crystal & symmetry & case & method & result \\
\hline
(101)-oriented gamma-zirconium monohydride surface & P4$_{2}$/mmc & 5.4 Å thick film & r2SCAN & distance between the film's outermost nuclei 4.365 Å; shortest distance between two atoms 2.016 Å \\
(0001)-oriented MoTa$_{2}$Ti$_{6}$ surface & P-3 & 8.4 Å thick film & PBEsol & distance between the film's outermost nuclei 7.179 Å \\
(100)-oriented Tl$_{2}$HSBr surface & P2$_{1}$/m & 12.0 Å thick film & r2SCAN & distance between the film's outermost nuclei 10.96 Å; shortest distance between two atoms 1.347 Å \\
BaHAt & P4/nmm & (100) surface, 9.4 Å film & HSE06 & distance between the film's outermost nuclei 7.562 Å; shortest distance between two atoms 2.588 Å \\
lithium hexahydridoplatinate(IV) (Li$_{2}$PtH$_{6}$) & Fm-3m & (111) face, 3.8 Å thick film & HSE06 & distance between the film's outermost nuclei 1.964 Å; shortest distance between two atoms 1.633 Å \\
(100)-oriented Na$_{5}$HCl$_{4}$ surface & I4/mmm & 7.8 Å thick film & HSE06 & distance between the film's outermost nuclei 6.365 Å; shortest distance between two atoms 2.357 Å \\
(001)-oriented Fr$_{5}$HF$_{4}$ surface & I4/m & 12.3 Å thick film & HSE06 & distance between the film's outermost nuclei 9.520 Å; shortest distance between two atoms 2.977 Å \\
Sr2PtH6 & Cmce & (110) surface, 10.3 Å film & HSE06 & distance between the film's outermost nuclei 9.678 Å; shortest distance between two atoms 1.647 Å \\